Al2 O9 Sr3 Ti1 (space group P-3m1), -0.5% biaxial strain in the (0001) plane / PBEsol / D(E) averaged from about 0.4 eV below to about 0.4 eV above E$_F$: 0.559 states/eV per atom / E(ε) − E(0): 0.571 meV per atom / average in-plane stress (tensile positive): -1.702 GPa